Computed values

ordered Si₀.₅Sn₀.₂₅Ge₀.₂₅ (space group P4/mmm)
functional: r²SCAN
DOS near E_F (about ±0.4 eV): 0.535 states/eV per atom

Hf₂ZrSe₃Te₃ (space group P3m1), tin-on-hafnium substitution (Sn_{Hf}) (site 2 of 2), sublattice concentration 1/8
functional: PBE+D3(BJ)
lattice parameter along the a axis: 3.830 Å
lattice constant c: 19.13 Å
average distance from the impurity site to the 6 nearest atoms: 2.848 Å
ΔV_atom/V_atom: 1.720 %

rock-salt TiC (space group Fm-3m)
functional: GGA-PBEsol
DOS near E_F (about ±0.2 eV): 0.153 states/eV per atom
mean Fermi velocity ⟨v_F⟩: 5.623 10⁵ m/s

K₃Mg₂CdF₉ (space group P-3m1)
functional: GGA-PBEsol
V/N: 13.9 A^3/atom